Computed values

gaseous Ni(PF3)2, name: bis(trifluorophosphine)nickel / ωB97M-V//ωB97X-D3(BJ) / P-centred 3p character of the orbital holding the additional electron in the structurally relaxed anion 32 % / Ni-centred 4s character of the orbital holding the additional electron in the structurally relaxed anion 28 % / Ni-centred 3d character of the orbital holding the additional electron in the structurally relaxed anion 6 % / F-centred 2p character of the orbital holding the additional electron in the structurally relaxed anion 5 % / proportion of the additional electron's orbital in the relaxed negative ion not described by the free atoms' occupied shells 23 % / RMS radius of the excess-electron orbital in the relaxed anion 2.3 angstrom
gaseous PH, name: phosphorus monohydride / ωB97M-V//ωB97X-D3(BJ) / P-centred 3p character of the orbital holding the additional electron in the structurally relaxed anion 98 % / RMS radius of the excess-electron orbital in the relaxed anion 1.8 angstrom
gaseous PHF, name: fluorohydridophosphorus / ωB97M-V//ωB97X-D3(BJ) / P-centred 3p character of the orbital holding the additional electron in the structurally relaxed anion 91 % / F-centred 2p character of the orbital holding the additional electron in the structurally relaxed anion 6 % / RMS radius of the excess-electron orbital in the relaxed anion 1.7 angstrom
gaseous P(OMe)2, name: dimethoxophosphorus / ωB97M-V//ωB97X-D3(BJ) / P-centred 3p character of the orbital holding the additional electron in the structurally relaxed anion 87 % / O-centred 2p character of the orbital holding the additional electron in the structurally relaxed anion 6 % / RMS radius of the excess-electron orbital in the relaxed anion 1.8 angstrom
gaseous Pt(PF3)3, name: tris(trifluorophosphine)platinum / ωB97M-V//ωB97X-D3(BJ) / P-centred 3p character of the orbital holding the additional electron in the structurally relaxed anion 61 % / F-centred 2p character of the orbital holding the additional electron in the structurally relaxed anion 11 % / proportion of the additional electron's orbital in the relaxed negative ion not described by the free atoms' occupied shells 25 % / RMS radius of the excess-electron orbital in the relaxed anion 2.3 angstrom
gaseous P(O)H, name: hydridooxophosphorus / ωB97M-V//ωB97X-D3(BJ) / P-centred 3p character of the orbital holding the additional electron in the structurally relaxed anion 69 % / O-centred 2p character of the orbital holding the additional electron in the structurally relaxed anion 26 % / proportion of the additional electron's orbital in the relaxed negative ion not described by the free atoms' occupied shells 6 % / RMS radius of the excess-electron orbital in the relaxed anion 1.8 angstrom
gaseous PI2, name: phosphorus diiodide / ωB97M-V//ωB97X-D3(BJ) / P-centred 3p character of the orbital holding the additional electron in the structurally relaxed anion 80 % / I-centred 5p character of the orbital holding the additional electron in the structurally relaxed anion 18 % / RMS radius of the excess-electron orbital in the relaxed anion 1.9 angstrom
gaseous RhH(PF3)4, name: hydridotetrakis(trifluorophosphine)rhodium / ωB97M-V//ωB97X-D3(BJ) / P-centred 3p character of the orbital holding the additional electron in the structurally relaxed anion 34 % / Rh-centred 4d character of the orbital holding the additional electron in the structurally relaxed anion 19 % / H-centred 1s character of the orbital holding the additional electron in the structurally relaxed anion 15 % / F-centred 2p character of the orbital holding the additional electron in the structurally relaxed anion 12 % / P-centred 3s character of the orbital holding the additional electron in the structurally relaxed anion 10 % / proportion of the additional electron's orbital in the relaxed negative ion not described by the free atoms' occupied shells 9 %